| crystal | method | energy relative to the starting structure [eV] |
|---|---|---|
| Si: the Si(001) surface with 1 Cl, 1 Ge and 3 Si added, structure de6c83 | PBEsol | 0.08 |
| GaN: the GaN(10−10) surface with 1 O and 3 H added, structure d49e76 | PBEsol | -0.01 |
| HfO2: monoclinic HfO2 with 2 N added and 1 O removed, in charge state −2, structure 467a23 | PBEsol | 0.51 |
| AlN: AlN with 1 Sc and 2 H added, and 1 Al removed, in charge state +2, structure 0d644b | r²SCAN | -0.37 |